Computed values

LAK on r2SCAN geometries gives an O atom (bonded to 1 In and 2 Ga; 2.80 Å from the defect) at an O vacancy with one H 3.4 Å away (charge -1; as H on metal; the missing O was bonded to 2 In, 1 Ga and 1 Zn; the metals nearest to the vacant site are In at 1.9 Å, In at 1.9 Å, In at 2.5 Å, Zn at 2.5 Å and Ga at 3.3 Å) in amorphous multicomponent oxide with In, Ga and Zn cations in a mole ratio of 3:1:1 (remark: such values missed their lab check; a learned potential made the glass; metals trap two of the electrons, and in HSE06 such forms are almost never as stable as charge +1) a nuclear quadrupole coupling constant C_Q of ¹⁷O of 4.35 MHz.
HSE06 on r2SCAN geometries gives an O atom (bonded to 1 In, 1 Ga and 1 Zn; 3.46 Å from the defect) at an O vacancy (charge 0; the missing O was bonded to 2 Ga; nearest metals Ga at 1.7 Å, Ga at 1.7 Å, Zn at 2.7 Å, Ga at 2.9 Å and Zn at 3.1 Å) in amorphous In-Ga-Zn oxide (In:Ga:Zn = 1:4:1) (remark: such values missed their lab check; a learned potential made the glass) a nuclear quadrupole coupling constant C_Q of ¹⁷O of 6.06 MHz.
DFT-r2SCAN predicts that an O atom (bonded to 1 In and 3 Ga at 1.86 to 2.27 Å) in amorphous indium-gallium oxide (1:2 In:Ga) (pristine, quenched model 4) (remark: such values missed their lab check; a learned potential made the glass) has a nuclear quadrupole coupling constant C_Q of ¹⁷O of 3.14 MHz and an asymmetry η$_{Q}$ of the quadrupole coupling tensor of 0.85.
DFT-r2SCAN gives an O atom (bonded to 4 Zn; 3.88 Å from the defect) at an O vacancy holding one H (charge -1; as H on metal; the missing O was bonded to 1 Ga and 2 Zn; nearest metals Ga at 1.8 Å, Zn at 1.9 Å, Zn at 2.5 Å, Ga at 2.9 Å and Zn at 3.4 Å) in amorphous In-Ga-Zn oxide (In:Ga:Zn = 1:3:6) (remark: such values missed their lab check; a learned potential made the glass; it may ionize in a larger cell; metals trap two of the electrons, and in HSE06 such forms are almost never as stable as charge +1) a nuclear quadrupole coupling constant C_Q of ¹⁷O of 2.41 MHz and an asymmetry η$_{Q}$ of the quadrupole coupling tensor of 0.80.
LAK on r2SCAN geometries gives an O atom (bonded to 2 In and 1 Ga; 3.02 Å from the defect) at an O vacancy holding two H (charge +2; as one H on metal and a hydroxyl; the missing O was bonded to 3 In and 1 Zn; nearest metals In at 2.1 Å, In at 2.3 Å, Zn at 2.3 Å, In at 2.6 Å and Ga at 3.3 Å) in amorphous In-Ga-Zn oxide (In:Ga:Zn = 4:1:1) (remark: such values missed their lab check; a learned potential made the glass) a nuclear quadrupole coupling constant C_Q of ¹⁷O of 4.56 MHz.
LAK on r2SCAN geometries predicts that an O atom (bonded to 2 In and 1 Ga; 2.80 Å from the defect) at an O vacancy holding two H (charge +2; as one H on metal and a hydroxyl; the missing O was bonded to 2 In and 2 Ga; nearest metals Ga at 1.8 Å, In at 2.4 Å, Ga at 2.4 Å, In at 2.4 Å and Ga at 3.4 Å) in amorphous indium-gallium oxide (3:1 In:Ga) (remark: such values missed their lab check; a learned potential made the glass) has a nuclear quadrupole coupling constant C_Q of ¹⁷O of 4.47 MHz.
LAK on r2SCAN geometries gives an O atom (bonded to 1 In and 3 Zn; to 1 In and 2 Zn without the defect; 2.28 Å from the defect) at interstitial H (charge -1; as H on metal; nearest metals Zn at 1.6 Å, In at 1.9 Å, Zn at 2.1 Å, Zn at 2.6 Å and Zn at 3.2 Å) in amorphous In-Zn oxide (In:Zn = 1:2) (remark: such values missed their lab check; a learned potential made the glass; usually not the lowest form at this charge) a nuclear quadrupole coupling constant C_Q of ¹⁷O of 3.58 MHz.
HSE06 on r2SCAN geometries predicts that an O atom (neighbours Ga at 1.91 Å (which has 4 O), Ga at 1.93 Å (4 O), Ga at 2.00 Å (4 O); 2.1 Å from the defect) at an O vacancy (charge +2; the missing O was bonded to 3 Ga; nearest metals Ga at 1.9 Å, Ga at 2.8 Å, Ga at 2.9 Å, Ga at 3.1 Å and Ga at 3.6 Å) in amorphous gallium-zinc oxide (5:1 Ga:Zn) (remark: such values missed their lab check; a learned potential made the glass; includes a lasting rearrangement of the glass) has a nuclear quadrupole coupling constant C_Q of ¹⁷O of 7.54 MHz and an asymmetry η$_{Q}$ of the quadrupole coupling tensor of 0.20.
HSE06 on r2SCAN geometries gives an O atom (bonded to 4 In at 2.07 to 2.34 Å) in amorphous multicomponent oxide with In, Ga and Zn cations in a mole ratio of 10:1:1 (pristine, quenched model 7) (remark: such values missed their lab check; a learned potential made the glass) a nuclear quadrupole coupling constant C_Q of ¹⁷O of -2.98 MHz.
HSE06 on r2SCAN geometries predicts that an O atom (bonded to 2 Ga and 1 Zn; to 2 Ga and 2 Zn without the defect; 2.56 Å from the defect) at interstitial H (charge -1; as a hydroxyl; nearest metals Ga at 2.5 Å, Zn at 2.5 Å, Zn at 2.5 Å, Zn at 2.6 Å and Ga at 2.7 Å) in amorphous gallium-zinc oxide (2:1 Ga:Zn) (remark: such values missed their lab check; a learned potential made the glass; metals trap two of the electrons; includes a lasting rearrangement of the glass) has a nuclear quadrupole coupling constant C_Q of ¹⁷O of 4.31 MHz.
HSE06 on r2SCAN geometries predicts that an O atom (bonded to 3 Ga; 2.72 Å from the defect) at an O vacancy holding two H (charge +2; as one H on metal and a hydroxyl; the missing O was bonded to 3 Ga; nearest metals Ga at 1.8 Å, Ga at 1.9 Å, Ga at 2.3 Å, Ga at 3.0 Å and Ga at 3.7 Å) in Ga$_{2}$O$_{3}$ in the amorphous state (remark: such values missed their lab check; a learned potential made the glass) has a nuclear quadrupole coupling constant C_Q of ¹⁷O of 4.91 MHz.
LAK on r2SCAN geometries gives an O atom (bonded to 3 Ga; 2.33 Å from the defect) at an O vacancy (charge +2; the missing O was bonded to 3 Ga; nearest metals Ga at 1.8 Å, Ga at 2.3 Å, Ga at 2.4 Å, Ga at 2.5 Å and In at 3.5 Å) in amorphous indium-gallium oxide (1:5 In:Ga) (remark: such values missed their lab check; a learned potential made the glass) a nuclear quadrupole coupling constant C_Q of ¹⁷O of 5.08 MHz.